At the PBE+D3 level, Ga3 In9 S5 Se6 Te1 in P31m (remark: doubtful: it includes the strain energy of another functional's geometry) shows an excess enthalpy over a mechanical mixture of P3m1 In₃GaSe₂S₂ and P3m1 In₃GaSe₂Te₂ of -0.232 meV per atom.

At the r²SCAN+D4 level, In3GaSe2TeS in P31m (remark: doubtful: it includes the strain energy of another functional's geometry) shows an excess enthalpy over a mechanical mixture of P3m1 In₃GaSe₂S₂ and P3m1 In₃GaSe₂Te₂ of -3.029 meV per atom.